Q: What does r²SCAN give for AgLa2S4 (P21/c)?
A: The effective mass mn* for electrons 22° away from the a axis is 0.78 m_e, the electron effective mass me* along the b direction is 2.9 m_e and the electron effective mass at 6° from [101] is 3.6 m_e.

Q: What does r²SCAN give for SnAgPd14 (P4/mmm)?
A: The mean Bader effective charge QB of Pd is -0.08 e, the mean Bader effective charge QB of Ag is 0.15 e and the mean Bader effective charge QB of Sn is 0.93 e.

Q: What does r²SCAN give for PdIn3Sn (C2/m)?
A: The average Bader volume per Pd atom is 21.4 Å^3, the average Bader volume per In atom is 24.3 Å^3 and the average Bader volume per Sn atom is 27.4 Å^3.

Q: What does r2SCAN+rVV10 shifted to the HSE06 gap give for BiCsSeS (R3m)?
A: The long-wavelength index of refraction is 2.82, the high-frequency dielectric constant ε∞ is 7.97, the refractive index at 589 nm is 3.22, the long-wavelength Δn is 0.230, the 589 nm birefringence is 0.393 and the direct-transition absorption onset at α = 1 × 10⁴ cm⁻¹ is 2.46 eV.

Task: estimate the r²SCAN result for Co2SiP (P21/c).
Answer: volume-normalized absorption cross section of a small nanosphere in water (400–700 nm) 12 μm²/μm³ and volume-normalized absorption cross section of a small nanosphere in water (700–1350 nm) 3.0 μm²/μm³

Task: estimate the r2SCAN+rVV10 result for CdTl2GeTe4 (I-42m).
Answer: normalized first moment of the occupied Ge 4s projected density of states about the VBM -9.30 eV, electron occupation of the 4p subshell per germanium atom 2.5, electron occupation of the 5s subshell per tellurium atom 1.8, normalized first moment of the occupied Te 5s projected density of states about the VBM -10.84 eV, electron occupation of the 5p subshell per tellurium atom 4.4 and normalized first moment of the occupied Te 5p projected density of states about the VBM -2.22 eV

Q: What does r2SCAN+rVV10 give for TaTlSBr4 (C2)?
A: The hole effective mass along b is 1.4 m_e, the hole effective mass at 13° from the a axis is 2.0 m_e and the valence-band hole effective mass at an angle of 13° to the reciprocal axis c* is 3.8 m_e.

Task: estimate the r²SCAN result for LaCeH4 (P4/mmm).
Answer: ΔEf -0.70 eV atom⁻¹

Task: estimate the r2SCAN+rVV10 result for C3H5ClN4O4 (P21/c).
Answer: chlorine electric field gradient (Vzz) 40.7 ×10²¹ V/m², Cl quadrupolar asymmetry parameter ηQ 0.07, Cl NQCC (absolute value) 80.5 MHz and position of the highest-frequency peak in the chlorine NQR spectrum 40.3 MHz

Task: estimate the r2SCAN+U result for CrLi2Cl4 (C2/m).
Answer: calculated electronic band gap 1.59 eV

Task: estimate the r2SCAN+U result for Co3CrP4O16 (Pm).
Answer: VBM offset between the two spin channels 0.64 eV and energy separation between the spin-up and spin-down conduction band minima 0.06 eV

Q: What does r²SCAN give for Sn2InZnBa (I-4m2)?
A: The Zn NQCC (absolute value) is 2.68 MHz, the position of the highest-frequency peak in the zinc NQR spectrum is 0.803 MHz, the indium electric field gradient (Vzz) is -7.39 ×10²¹ V/m², the In quadrupolar asymmetry parameter ηQ is 0.00, the In NQCC (absolute value) is 138 MHz and the position of the highest-frequency peak in the indium NQR spectrum is 23.0 MHz.